Within r2SCAN, a (100) slab of SnMgP (space group P4/nmm, no. 129) (film thickness 4.4 Å) is found to have a surface formation energy of 0.54 J m-2.
A (010) slab of Mo3TaTi (space group Fmm2, no. 42) (film thickness 9.1 Å) was studied in HSE06 (remark: doubtful: it includes the strain energy of another functional's geometry), where its surface formation energy equals 2.71 J m-2.
A (101) slab of AuPd4Nb5 (space group P4/mmm, no. 123) (film thickness 11.1 Å) was studied in r2SCAN, where its surface formation energy equals 2.29 J m-2.
A (110) slab of GaAuCa2 (space group Fm-3m, no. 225) (film thickness 10.2 Å) was studied in MACE-MPA-0 (machine-learned potential), where its surface formation energy equals 0.53 J m-2.
A (11-20) slab of Cu6ZrHf (space group R-3, no. 148) (film thickness 7.4 Å) was studied in r2SCAN+D3(BJ)-ATM (remark: doubtful: it includes the strain energy of another functional's geometry), where its surface formation energy equals 2.09 J m-2.
Within PET-MAD-S 1.6 (machine-learned potential), the (001) surface of Au5Ag6Sn (space group Immm) (12.3 Å film) is found to have a surface formation energy of 1.06 J m-2.
Within r2SCAN+rVV10, a (010) slab of CuV9 (space group Cmmm, no. 65) (film thickness 5.9 Å) is found to have a surface formation energy of 2.86 J m-2.
Within SevenNet-l3i5 (machine-learned potential), a (11-20) slab of BiSnPt2 (space group P-6m2, no. 187) (film thickness 10.6 Å) is found to have a surface formation energy of 0.54 J m-2.